DFT results

1. MgZnK2F6 (No. 225): DFT (PBEsol) (remark: without LO-TO splitting) highest zone-center phonon 513 cm⁻¹
2. SnPb7Si4 (P1): MACE-MPA-0 (machine-learned potential) (remark: without LO-TO splitting) highest zone-center phonon 408 cm⁻¹
3. ScPtPdIn (F-43m), -2.4% biaxial strain in the (111) plane: DFT (r2SCAN) (remark: without LO-TO splitting) highest zone-center phonon 235 cm⁻¹
4. CsCl-type RuSi (Pm-3m), -3.6% uniaxial strain along [111]: vdW-DF-cx (remark: without LO-TO splitting) highest zone-center phonon 341 cm⁻¹
5. MgGe4O9 (No. 5): DFT (PBEsol) (remark: without LO-TO splitting) highest zone-center phonon 875 cm⁻¹
6. NaBiSSe (No. 160): PET-OMAD-S (machine-learned potential) (remark: without LO-TO splitting) highest zone-center phonon 221 cm⁻¹
7. Mg6ZrO8 (No. 225): PET-OMAD-S+D3(BJ) (machine-learned potential) (remark: without LO-TO splitting) highest zone-center phonon 665 cm⁻¹
8. MgSn2Zn2O5 (No. 160): DFT (r2SCAN) (remark: without LO-TO splitting) highest zone-center phonon 566 cm⁻¹
9. YPtAg (Cmcm): DFT (PBEsol) (remark: without LO-TO splitting) highest zone-center phonon 183 cm⁻¹
10. Sc4As3Se (Pm-3m): DFT (PBEsol) (remark: without LO-TO splitting) highest zone-center phonon 258 cm⁻¹
11. Ti2CuC (No. 194): DFT (PBEsol) (remark: without LO-TO splitting) highest zone-center phonon 637 cm⁻¹
12. Li2MgZnH6 (No. 146): DFT (PBEsol) (remark: without LO-TO splitting) highest zone-center phonon 1427 cm⁻¹